Relaxed structures from a DFT study of interstitial H at the perfect 60° dislocation in Si (Fd-3m)

They can include metastable forms and reference structures, such as a clean host or a free molecule. Learned potentials proposed many of the starting structures, and made any amorphous part.

The defect in the dipole's cell (HSi576, charge -1), relaxed in r2SCAN:
577
Lattice="18.2425 -18.9558 -1.0481 21.6862 18.9558 0.6063 0 0 15.3992" pbc="T T T"
Si 23.888 -0.393 -0.18
Si 26.041 0.465 -0.17
Si 17.626 -2.762 -0.059
Si 19.826 -16.2 0.008
Si 22.111 -15.401 0.021
Si 15.477 -3.599 0.007
Si 22.11 -3.554 -0.029
Si 24.32 -2.738 -0.008
Si 15.468 -15.436 0.059
Si 15.634 -13.084 0.129
Si 22.276 -13.032 0.071
Si 17.841 -12.252 0.086
Si 24.55 -12.268 0.112
Si 17.891 -9.892 0.105
Si 24.596 -9.873 0.111
Si 20.102 -9.085 0.082
Si 13.499 -6.839 0.143
Si 20.051 -6.721 0.052
Si 26.842 -6.642 0.127
Si 15.64 -5.953 0.086
Si 22.263 -5.921 0.052
Si 11.3 -3.182 0.141
Si 13.539 -9.158 0.171
Si 26.851 -9.069 0.171
Si 29.091 -5.742 0.195
Si 29.076 -3.287 0.151
H 29.369 0.179 0.159
Si 11.34 -9.895 0.336
Si 10.894 -0.933 0.33
Si 31.512 -2.608 0.366
Si 9.129 -6.148 0.477
Si 38.81 -0.426 0.52
Si 32.125 -0.274 0.45
Si 34.439 0.407 0.503
Si 6.914 -6.79 0.597
Si 9.145 -3.862 0.584
Si 34.928 2.735 0.714
Si 4.992 -2.748 0.752
Si 30.815 3.808 0.884
Si 33.026 6.753 0.873
Si 5.437 -0.412 0.967
Si 7.712 0.31 1.037
Si 1.155 0.412 0.976
Si 30.813 6.098 0.994
Si 8.402 2.62 1.133
Si 28.599 9.86 1.13
Si 28.693 3.017 1.24
Si 10.842 3.292 1.342
Si 10.842 5.747 1.297
Si 26.468 6.758 1.273
Si 13.087 9.067 1.318
Si 26.413 9.09 1.273
Si 24.305 13.063 1.341
Si 17.677 5.914 1.431
Si 24.305 5.929 1.38
Si 13.094 6.64 1.361
Si 19.89 6.71 1.424
Si 19.838 9.073 1.397
Si 15.343 9.867 1.376
Si 22.05 9.876 1.368
Si 22.097 12.236 1.391
Si 15.389 12.263 1.377
Si 17.665 13.024 1.415
Si 24.459 15.416 1.414
Si 29.103 0.757 1.515
Si 15.623 2.727 1.494
Si 22.313 2.744 1.529
Si 17.831 3.548 1.511
Si 24.463 3.579 1.463
Si 17.832 15.391 1.467
Si 20.119 16.188 1.476
Si 13.974 -0.458 1.676
Si 20.545 -0.412 1.722
Si 16.112 0.389 1.664
Si 22.725 0.401 1.72
Si 18.754 -15.401 1.942
Si 18.757 -3.567 1.883
Si 14.376 -2.809 1.927
Si 20.94 -2.76 1.873
Si 27.127 -0.326 1.862
Si 16.515 -16.238 1.962
Si 18.929 -13.041 2
Si 21.167 -12.24 1.996
Si 21.219 -9.872 2.007
Si 16.797 -9.098 2.036
Si 23.456 -9.083 2.025
Si 16.739 -6.745 2.012
Si 23.416 -6.705 1.991
Si 18.923 -5.928 1.969
Si 25.649 -5.892 2.031
Si 12.365 -3.911 2.045
Si 25.533 -3.512 1.954
Si 27.769 -2.629 2.031
Si 14.582 -12.262 2.066
Si 14.615 -9.926 2.093
Si 27.976 -9.916 2.115
Si 30.227 -6.609 2.142
Si 12.435 -6.194 2.12
Si 32.517 -5.868 2.249
Si 10.237 -9.172 2.298
Si 32.633 -3.479 2.287
Si 34.982 -2.754 2.348
Si 10.23 -6.871 2.361
Si 35.474 -0.419 2.422
Si 37.756 0.382 2.447
Si 31.258 0.694 2.431
Si 5.867 -5.968 2.544
Si 8.126 -2.955 2.543
Si 5.94 -3.641 2.643
Si 33.974 3.616 2.676
Si 10.847 -0.901 2.774
Si 31.772 2.952 2.78
Si 34.065 5.944 2.773
Si 2.195 -0.398 2.9
Si 4.483 0.406 2.937
Si 8.569 -0.672 2.956
Si 4.956 2.744 2.994
Si 29.721 6.813 2.962
Si 29.699 9.117 3.025
Si 7.302 3.467 3.06
Si 7.422 5.859 3.094
Si 27.563 5.998 3.192
Si 9.71 6.604 3.199
Si 11.963 9.911 3.225
Si 25.321 9.909 3.193
Si 25.351 12.242 3.241
Si 12.149 2.626 3.322
Si 27.671 3.663 3.263
Si 14.286 5.881 3.306
Si 16.52 6.695 3.343
Si 23.197 6.725 3.303
Si 16.482 9.076 3.309
Si 23.141 9.078 3.283
Si 18.721 9.862 3.322
Si 18.773 12.23 3.335
Si 21.014 13.029 3.327
Si 25.561 2.788 3.405
Si 14.395 3.497 3.383
Si 21.177 3.556 3.434
Si 21.011 5.915 3.351
Si 21.191 15.39 3.389
Si 23.435 16.221 3.367
Si 12.687 0.306 3.503
Si 18.993 2.749 3.457
Si 17.224 -0.422 3.629
Si 19.388 0.402 3.62
Si 23.875 -0.401 3.7
Si 26.024 0.472 3.74
Si 22.104 -3.558 3.822
Si 17.635 -2.766 3.798
Si 24.316 -2.744 3.848
Si 19.82 -16.199 3.857
Si 15.477 -15.433 3.904
Si 22.104 -15.395 3.869
Si 22.273 -13.029 3.92
Si 17.844 -12.253 3.935
Si 20.101 -9.086 3.931
Si 20.048 -6.722 3.9
Si 15.642 -5.957 3.942
Si 22.26 -5.925 3.902
Si 15.489 -3.601 3.853
Si 11.222 -3.002 3.854
Si 15.635 -13.079 3.972
Si 24.546 -12.265 3.96
Si 17.89 -9.892 3.954
Si 24.594 -9.872 3.96
Si 26.85 -9.072 4.021
Si 13.514 -6.874 4.048
Si 26.84 -6.648 3.98
Si 29.093 -5.759 4.046
Si 29.081 -3.31 4.005
Si 13.546 -9.184 4.051
Si 11.34 -9.907 4.193
Si 31.52 -2.647 4.215
Si 9.138 -6.102 4.314
Si 32.146 -0.33 4.313
Si 6.924 -6.763 4.436
Si 9.137 -3.802 4.408
Si 38.793 -0.427 4.364
Si 34.455 0.401 4.363
Si 5.018 -2.748 4.616
Si 34.939 2.734 4.568
Si 33.019 6.741 4.733
Si 1.128 0.415 4.814
Si 30.806 3.791 4.773
Si 5.542 -0.423 4.856
Si 30.804 6.087 4.858
Si 7.885 0.289 4.973
Si 8.436 2.627 4.993
Si 28.603 9.883 4.971
Si 26.436 6.832 5.083
Si 26.401 9.147 5.098
Si 10.859 3.301 5.2
Si 10.85 5.752 5.152
Si 24.298 5.941 5.225
Si 13.1 6.642 5.212
Si 13.089 9.068 5.17
Si 19.837 9.072 5.245
Si 15.346 9.868 5.227
Si 22.051 9.877 5.215
Si 22.1 12.237 5.24
Si 15.39 12.262 5.23
Si 24.312 13.058 5.19
Si 15.609 2.727 5.34
Si 28.714 2.965 5.251
Si 24.451 3.588 5.315
Si 17.673 5.911 5.28
Si 19.887 6.707 5.273
Si 17.666 13.022 5.263
Si 17.831 15.389 5.315
Si 24.477 15.414 5.271
Si 20.115 16.187 5.322
Si 22.301 2.754 5.372
Si 17.824 3.543 5.36
Si 13.841 -0.502 5.496
Si 16.006 0.378 5.495
Si 20.533 -0.414 5.567
Si 22.69 0.409 5.565
Si 18.76 -3.571 5.737
Si 20.941 -2.76 5.726
Si 27.229 -0.323 5.695
Si 16.514 -16.233 5.816
Si 18.755 -15.403 5.796
Si 21.168 -12.241 5.849
Si 23.416 -6.704 5.842
Si 18.929 -5.93 5.821
Si 12.293 -3.739 5.808
Si 25.537 -3.506 5.808
Si 14.379 -2.811 5.764
Si 18.928 -13.043 5.852
Si 14.596 -12.278 5.921
Si 21.218 -9.872 5.858
Si 16.802 -9.097 5.887
Si 23.456 -9.083 5.877
Si 16.747 -6.742 5.863
Si 12.388 -6.065 5.936
Si 25.65 -5.888 5.884
Si 27.784 -2.636 5.879
Si 14.631 -9.952 5.953
Si 27.976 -9.913 5.966
Si 30.23 -6.608 5.999
Si 10.242 -9.147 6.14
Si 32.52 -5.87 6.104
Si 10.223 -6.845 6.202
Si 32.641 -3.481 6.151
Si 34.989 -2.756 6.201
Si 35.482 -0.422 6.288
Si 37.765 0.384 6.302
Si 31.37 0.647 6.281
Si 5.883 -5.958 6.397
Si 8.188 -2.951 6.417
Si 29.08 0.89 6.382
Si 5.984 -3.628 6.507
Si 34.004 3.619 6.535
Si 31.816 2.935 6.634
Si 34.076 5.946 6.627
Si 2.174 -0.399 6.721
Si 4.442 0.415 6.742
Si 4.954 2.748 6.834
Si 29.71 6.848 6.807
Si 8.773 -0.727 6.914
Si 7.301 3.481 6.9
Si 7.421 5.868 6.939
Si 29.702 9.148 6.868
Si 27.503 6.169 7.018
Si 9.71 6.609 7.048
Si 27.571 3.886 7.054
Si 23.142 9.085 7.133
Si 11.965 9.913 7.078
Si 25.325 9.914 7.051
Si 25.363 12.248 7.096
Si 12.154 2.596 7.181
Si 25.557 2.795 7.24
Si 14.394 3.488 7.237
Si 14.284 5.874 7.159
Si 21.012 5.918 7.202
Si 16.519 6.692 7.194
Si 23.197 6.732 7.153
Si 16.481 9.072 7.16
Si 18.721 9.859 7.171
Si 18.771 12.227 7.185
Si 21.012 13.026 7.175
Si 21.184 15.386 7.234
Si 23.424 16.217 7.207
Si 18.99 2.751 7.305
Si 21.174 3.559 7.285
Si 17.206 -0.419 7.447
Si 12.755 0.281 7.427
Si 23.821 -0.395 7.522
Si 19.376 0.401 7.455
Si 25.963 0.449 7.525
Si 17.624 -2.76 7.641
Si 19.831 -16.202 7.708
Si 22.114 -15.401 7.721
Si 15.477 -3.597 7.707
Si 22.108 -3.555 7.673
Si 24.316 -2.731 7.698
Si 15.482 -15.435 7.766
Si 15.639 -13.084 7.833
Si 22.278 -13.032 7.771
Si 17.844 -12.251 7.787
Si 24.551 -12.267 7.813
Si 17.892 -9.891 7.806
Si 24.597 -9.872 7.812
Si 20.102 -9.084 7.783
Si 13.501 -6.834 7.843
Si 20.051 -6.721 7.753
Si 26.845 -6.64 7.832
Si 15.641 -5.95 7.787
Si 22.261 -5.921 7.754
Si 11.301 -3.178 7.841
Si 13.542 -9.152 7.871
Si 26.852 -9.067 7.873
Si 29.097 -5.745 7.9
Si 29.097 -3.289 7.863
Si 11.344 -9.883 8.037
Si 10.895 -0.93 8.03
Si 31.541 -2.613 8.071
Si 9.13 -6.141 8.176
Si 38.822 -0.428 8.215
Si 32.19 -0.294 8.236
Si 34.485 0.393 8.241
Si 6.914 -6.779 8.294
Si 9.146 -3.856 8.283
Si 34.949 2.727 8.43
Si 4.992 -2.75 8.451
Si 30.806 3.838 8.589
Si 33.028 6.767 8.575
Si 5.435 -0.413 8.665
Si 7.711 0.309 8.736
Si 1.164 0.408 8.671
Si 30.814 6.125 8.691
Si 29.031 0.923 8.83
Si 8.402 2.62 8.832
Si 28.596 9.874 8.826
Si 28.637 3.177 8.954
Si 10.844 3.292 9.042
Si 10.843 5.747 8.998
Si 26.421 6.848 8.977
Si 13.088 9.067 9.021
Si 26.39 9.156 8.974
Si 24.307 13.057 9.041
Si 17.678 5.916 9.131
Si 24.291 5.94 9.076
Si 13.096 6.64 9.062
Si 19.891 6.711 9.125
Si 19.839 9.074 9.097
Si 15.346 9.866 9.079
Si 22.051 9.877 9.068
Si 22.098 12.236 9.09
Si 15.392 12.26 9.084
Si 17.669 13.02 9.115
Si 24.46 15.411 9.113
Si 15.623 2.729 9.195
Si 22.297 2.753 9.224
Si 17.831 3.55 9.212
Si 24.447 3.587 9.156
Si 17.838 15.387 9.169
Si 20.125 16.186 9.175
Si 13.975 -0.455 9.378
Si 20.52 -0.412 9.421
Si 16.112 0.391 9.368
Si 22.688 0.41 9.421
Si 27.177 -0.271 9.484
Si 18.763 -15.4 9.643
Si 18.755 -3.567 9.582
Si 14.378 -2.806 9.627
Si 20.938 -2.758 9.573
Si 16.528 -16.237 9.668
Si 18.934 -13.039 9.701
Si 21.171 -12.236 9.696
Si 21.223 -9.867 9.707
Si 16.795 -9.1 9.736
Si 23.461 -9.074 9.726
Si 16.738 -6.746 9.712
Si 23.425 -6.693 9.691
Si 18.922 -5.928 9.669
Si 25.658 -5.871 9.733
Si 12.366 -3.906 9.745
Si 25.553 -3.483 9.656
Si 27.794 -2.583 9.725
Si 14.574 -12.268 9.764
Si 14.612 -9.93 9.792
Si 27.977 -9.914 9.816
Si 12.438 -6.188 9.82
Si 30.229 -6.603 9.851
Si 10.24 -9.159 9.998
Si 32.52 -5.865 9.955
Si 32.641 -3.476 10.002
Si 34.993 -2.755 10.05
Si 10.233 -6.86 10.061
Si 35.53 -0.429 10.137
Si 37.79 0.379 10.15
Si 31.078 0.691 10.103
Si 5.866 -5.967 10.247
Si 8.126 -2.954 10.245
Si 5.939 -3.64 10.345
Si 33.948 3.596 10.369
Si 10.846 -0.899 10.475
Si 31.738 2.927 10.469
Si 34.055 5.93 10.468
Si 2.197 -0.402 10.6
Si 4.483 0.404 10.637
Si 8.568 -0.671 10.656
Si 4.957 2.742 10.694
Si 29.716 6.843 10.656
Si 29.7 9.141 10.721
Si 7.303 3.466 10.76
Si 7.423 5.859 10.794
Si 27.609 3.815 10.931
Si 27.528 6.113 10.878
Si 9.711 6.604 10.899
Si 11.964 9.915 10.927
Si 25.317 9.92 10.918
Si 12.151 2.626 11.023
Si 14.287 5.881 11.007
Si 16.522 6.695 11.045
Si 23.195 6.727 11.008
Si 16.483 9.075 11.013
Si 23.139 9.081 10.987
Si 18.724 9.861 11.024
Si 18.775 12.229 11.038
Si 25.348 12.249 10.954
Si 21.017 13.028 11.029
Si 25.557 2.807 11.089
Si 14.397 3.497 11.084
Si 21.176 3.558 11.138
Si 21.01 5.917 11.056
Si 21.192 15.388 11.091
Si 23.437 16.216 11.069
Si 12.687 0.306 11.205
Si 18.993 2.75 11.159
Si 17.226 -0.42 11.335
Si 19.39 0.404 11.329
Si 23.881 -0.381 11.364
Si 26.032 0.486 11.387
Si 22.112 -3.549 11.519
Si 17.637 -2.764 11.498
Si 24.323 -2.724 11.544
Si 19.825 -16.198 11.559
Si 15.474 -15.428 11.6
Si 22.107 -15.394 11.57
Si 22.275 -13.027 11.62
Si 17.844 -12.25 11.634
Si 20.103 -9.082 11.63
Si 20.053 -6.717 11.599
Si 15.643 -5.954 11.642
Si 22.265 -5.917 11.601
Si 15.491 -3.6 11.553
Si 11.222 -3 11.555
Si 15.636 -13.076 11.669
Si 24.548 -12.262 11.659
Si 17.892 -9.89 11.653
Si 24.597 -9.868 11.659
Si 13.548 -9.18 11.75
Si 26.852 -9.065 11.719
Si 13.516 -6.87 11.747
Si 26.846 -6.638 11.679
Si 29.093 -5.732 11.747
Si 29.091 -3.273 11.706
Si 11.344 -9.901 11.889
Si 31.52 -2.6 11.909
Si 9.138 -6.101 12.016
Si 32.155 -0.267 11.971
Si 34.476 0.407 12.041
Si 6.924 -6.763 12.14
Si 9.137 -3.801 12.109
Si 38.807 -0.43 12.072
Si 5.018 -2.75 12.319
Si 34.939 2.734 12.258
Si 30.79 3.83 12.437
Si 33.022 6.75 12.424
Si 1.136 0.416 12.518
Si 30.806 6.114 12.546
Si 5.54 -0.424 12.558
Si 29.233 0.695 12.609
Si 7.883 0.288 12.675
Si 8.436 2.626 12.693
Si 28.604 9.884 12.677
Si 28.702 2.952 12.76
Si 26.441 6.83 12.823
Si 26.403 9.146 12.824
Si 10.859 3.301 12.901
Si 10.85 5.752 12.852
Si 24.301 5.94 12.928
Si 13.099 6.643 12.913
Si 13.089 9.07 12.871
Si 19.838 9.071 12.949
Si 15.345 9.869 12.929
Si 22.052 9.875 12.921
Si 22.1 12.236 12.944
Si 15.39 12.263 12.933
Si 24.312 13.057 12.904
Si 15.612 2.727 13.042
Si 24.454 3.587 13.012
Si 17.675 5.91 12.983
Si 19.889 6.706 12.978
Si 17.666 13.021 12.966
Si 17.832 15.388 13.019
Si 24.476 15.413 12.979
Si 20.117 16.185 13.025
Si 22.307 2.752 13.075
Si 17.827 3.542 13.063
Si 13.842 -0.503 13.198
Si 16.008 0.377 13.199
Si 20.559 -0.409 13.27
Si 27.265 -0.255 13.343
Si 22.726 0.411 13.263
Si 18.764 -3.569 13.436
Si 20.946 -2.758 13.424
Si 16.509 -16.234 13.512
Si 18.752 -15.403 13.494
Si 21.167 -12.239 13.548
Si 23.421 -6.698 13.54
Si 18.931 -5.928 13.52
Si 12.292 -3.743 13.508
Si 25.549 -3.492 13.502
Si 14.378 -2.813 13.464
Si 18.928 -13.042 13.55
Si 14.59 -12.28 13.617
Si 21.22 -9.87 13.557
Si 16.801 -9.097 13.586
Si 23.458 -9.079 13.575
Si 16.748 -6.742 13.562
Si 12.386 -6.069 13.636
Si 25.654 -5.877 13.58
Si 27.779 -2.588 13.571
Si 14.63 -9.954 13.651
Si 27.977 -9.909 13.664
Si 30.228 -6.599 13.694
Si 10.239 -9.157 13.839
Si 32.518 -5.854 13.801
Si 32.631 -3.459 13.841
Si 10.221 -6.852 13.901
Si 34.985 -2.748 13.9
Si 31.221 0.688 13.904
Si 35.482 -0.416 13.976
Si 37.762 0.381 14.003
Si 5.884 -5.962 14.102
Si 8.188 -2.953 14.118
Si 5.984 -3.631 14.209
Si 33.973 3.613 14.214
Si 31.776 2.935 14.298
Si 34.069 5.939 14.318
Si 2.173 -0.395 14.428
Si 4.442 0.417 14.445
Si 4.955 2.749 14.535
Si 29.716 6.833 14.507
Si 8.771 -0.728 14.615
Si 7.302 3.482 14.6
Si 7.421 5.869 14.638
Si 29.699 9.135 14.571
Si 27.639 3.723 14.712
Si 27.547 6.041 14.707
Si 9.71 6.611 14.747
Si 23.146 9.08 14.837
Si 11.964 9.919 14.776
Si 25.332 9.902 14.773
Si 25.366 12.24 14.808
Si 12.153 2.595 14.881
Si 25.561 2.787 14.943
Si 14.393 3.487 14.937
Si 14.283 5.873 14.859
Si 21.017 5.914 14.906
Si 16.518 6.691 14.894
Si 23.203 6.726 14.859
Si 16.48 9.071 14.86
Si 18.719 9.859 14.873
Si 18.77 12.227 14.887
Si 21.011 13.026 14.878
Si 21.183 15.386 14.937
Si 23.421 16.222 14.911
Si 18.997 2.748 15.008
Si 21.183 3.554 14.989
Si 17.217 -0.419 15.147
Si 12.752 0.279 15.126
Si 19.392 0.399 15.156
